Simulation summary

Crystal, Symmetry, System, Theory, Average outward breathing displacement of the defect's nearest neighbours [Å], Maximum displacement of a host atom from its unrelaxed position [Å]
NbRu₃Ge₂, P4/mmm, "neutral vacant Ru site (Va_Ru) (13-fold site), 24-atom cell", r²SCAN, -0.033, 0.098